At the r²SCAN level, FePt$_4$Ag [P4/mmm, tetragonal] shows a CIELAB lightness of 86, an a* value of 0.00, a b* of 3 and a CIELAB chroma C* of 3.
At the r²SCAN+rVV10 level, C$_7$H$_{15}$ClN$_2$O [P2$_1$, monoclinic] shows a formation energy relative to the convex hull of 179 meV/atom, a crystal binding energy relative to isolated atoms of 4.19 eV per atom and a theoretical density of 1.27 g/cm³.
At the r²SCAN+rVV10 level, Ag3TeSe3Br [R3m] shows a Te–Se nearest-neighbor distance of 2.54 Å, an Ag–Se nearest-neighbor distance of 2.60 Å and an Ag–Br nearest-neighbor distance of 2.81 Å.
According to r²SCAN, ThWO$_4$(TeO$_3$) [P2$_1$/c, monoclinic] has a number of electrons in occupied 6d states per Th atom of 1.3, an occupied Th 6d band center relative to the valence band maximum of -3.36 eV, a number of electrons in occupied 5f states per Th atom of 0.6, an occupied Th 5f band center relative to the valence band maximum of -2.20 eV, a number of electrons in occupied 5d states per W atom of 3.1 and an occupied W 5d band center relative to the valence band maximum of -4.12 eV.